orthorhombic Pd2AsP2Se (space group #18), (010) surface plane by RPBE => Ead of H using RPBE -0.42 eV
Cu4GeS4 (space group P21/c) by r2SCAN => total magnetic moment per atom 0.00 Bohr magnetons per atom